First-principles data

Within r²SCAN, Zr3Ir2PdIn2Al in Amm2 is found to have a G of 63.1 GPa, a Young's modulus of 166 GPa, a Poisson's ratio (μ) of 0.31, a ρ_calc of 10.2 g/cm3, a hydrostatic bulk modulus of 144 GPa and an elastic anisotropy (universal index) of 1.1.
Within r²SCAN, Al2 Cu1 Rh4 Sc1 in P4/mmm is found to have a G of 91.1 GPa, a Young's modulus of 236 GPa, a Poisson's ratio (μ) of 0.30, a ρ_calc of 8.62 g/cm3, a hydrostatic bulk modulus of 195 GPa and an elastic anisotropy (universal index) of 0.05.
Within r²SCAN, Au1 O2 Zn1 in R-3m is found to have a G of 41.3 GPa, a Young's modulus of 114 GPa, a Poisson's ratio (μ) of 0.37, a ρ_calc of 10.1 g/cm3, a hydrostatic bulk modulus of 136 GPa and an elastic anisotropy (universal index) of 3.0.
Within r²SCAN, Ni2 P1 Sn1 in Pnma is found to have a G of 60.7 GPa, a Young's modulus of 159 GPa, a Poisson's ratio (μ) of 0.31, a ρ_calc of 7.65 g/cm3, a hydrostatic bulk modulus of 139 GPa and an elastic anisotropy (universal index) of 0.90.
Within r²SCAN, H4 Li2 N1 Na1 O8 S2 in C2 is found to have a G of 18.7 GPa, a Young's modulus of 47.7 GPa, a Poisson's ratio (μ) of 0.27, a ρ_calc of 2.18 g/cm3, a hydrostatic bulk modulus of 34.9 GPa and an elastic anisotropy (universal index) of 0.14.
Within r²SCAN, Mg1 Ni2 Sb2 Ti1 in I-42d is found to have a G of 72.5 GPa, a Young's modulus of 180 GPa, a Poisson's ratio (μ) of 0.24, a ρ_calc of 6.81 g/cm3, a hydrostatic bulk modulus of 116 GPa and an elastic anisotropy (universal index) of 0.00.
Within r²SCAN, Au3 Ti2 Zr3 in P6₃/mcm is found to have a G of 48.7 GPa, a Young's modulus of 131 GPa, a Poisson's ratio (μ) of 0.34, a ρ_calc of 10.3 g/cm3, a hydrostatic bulk modulus of 138 GPa and an elastic anisotropy (universal index) of 0.09.
Within r2SCAN+rVV10, Cl6 Mg2 Pb1 in P-31m is found to have a G of 16.3 GPa, a Young's modulus of 43.2 GPa, a Poisson's ratio (μ) of 0.32, a ρ_calc of 3.49 g/cm3, a hydrostatic bulk modulus of 40.3 GPa and an elastic anisotropy (universal index) of 1.3.
Within r²SCAN, Co2 Ni3 Pt1 in R-3m is found to have a G of 84.5 GPa, a Young's modulus of 225 GPa, a Poisson's ratio (μ) of 0.33, a ρ_calc of 11.7 g/cm3, a hydrostatic bulk modulus of 220 GPa and an elastic anisotropy (universal index) of 0.92.
Within r²SCAN, As2 S1 Sc4 Se1 in P2/m is found to have a G of 61.6 GPa, a Young's modulus of 151 GPa, a Poisson's ratio (μ) of 0.23, a ρ_calc of 4.61 g/cm3, a hydrostatic bulk modulus of 91.5 GPa and an elastic anisotropy (universal index) of 0.44.
Within r²SCAN, Bi12 Nb1 O20 in I23 is found to have a G of 29.9 GPa, a Young's modulus of 75.8 GPa, a Poisson's ratio (μ) of 0.27, a ρ_calc of 8.84 g/cm3, a hydrostatic bulk modulus of 54.2 GPa and an elastic anisotropy (universal index) of 0.32.
As1 Sn4 Te3 in P4/mmm was studied in r2SCAN+rVV10, where its G equals 22.7 GPa, its Young's modulus equals 59.3 GPa, its Poisson's ratio (μ) equals 0.31, its ρ_calc equals 6.57 g/cm3, its hydrostatic bulk modulus equals 50.6 GPa and its elastic anisotropy (universal index) equals 2.7.